Q: What does HSE06-D3(BJ)//r2SCAN+rVV10 with a CCSD(T) cluster correction give for the reaction O-Sn(NMe2)2(OH)* + H2O → O-Sn(NMe2)(OH)2* + HNMe2 (co-reactant's ligand exchange; following O-H* + Sn(NMe2)4 → O-Sn(NMe2)3* + HNMe2 and then O-Sn(NMe2)3* + H2O → O-Sn(NMe2)2(OH)* + HNMe2; the grafted Sn is bonded to one O of the surface) on OH-terminated α-cristobalite SiO$_{2}$(101) with 4.9 OH nm⁻² as single silanols (1.63 nm² supercell) (remark: not checked against measurements)?
A: The E(pre-reaction complex) − E(surface) − E(gas-phase reactant) is -0.75 eV, the reaction energy after byproduct desorption, relative to the separated reactants is -0.14 eV, the reaction energy ΔE$_{r}$ before product desorption, referenced to the separated reactants is -1.35 eV and the ΔE$_{des}$ (gaseous product) is 1.21 eV.